Computed values

1. CsCl-type CoTi, wavelength: 633, thickness: 10: r2SCAN meta-GGA lowest principal plasma energy 4.73 eV, second-largest principal plasma energy ħω_p as a fraction of the largest 1, reflectivity at 633 nm 47 %, LSPR quality factor −ε′/ε″ (λ = 633 nm) 0.00, lightness L* 75, redness (a*) 2
2. ZrPa₃S₄ (Pm-3m, #221), wavelength: 633, thickness: 10: r2SCAN meta-GGA lowest principal plasma energy 2.85 eV, spectral width of the transparent region above the lowest plasmon frequency 0.00 eV, reflectivity at 633 nm 52 %, LSPR quality factor −ε′/ε″ (λ = 633 nm) 0.21, lightness L* 71, redness (a*) 13
3. Hf₄ScN₅ (I4/m, #87), wavelength: 633, thickness: 10: r2SCAN meta-GGA lowest principal plasma energy 7.58 eV, lowest plasmon energy ħω_pl 3.11 eV, spectral width of the transparent region above the lowest plasmon frequency 0.16 eV, reflectivity at 633 nm 95 %, LSPR quality factor −ε′/ε″ (λ = 633 nm) 9.29, lightness L* 97
4. Re₇B₃ (P6₃mc, #186), wavelength: 633, thickness: 10: r2SCAN meta-GGA lowest principal plasma energy 3.09 eV, reflectivity at 633 nm 60 %, LSPR quality factor −ε′/ε″ (λ = 633 nm) 0.00, lightness L* 80, redness (a*) 1, b* (yellowness/blueness) 4
5. Zr₂CsSe₆ (Immm, #71), wavelength: 633, thickness: 10: r2SCAN meta-GGA lowest principal plasma energy 0.06 eV, reflectivity at 633 nm 37 %, LSPR quality factor −ε′/ε″ (λ = 633 nm) 0.00, lightness L* 65, redness (a*) 2, b* (yellowness/blueness) 12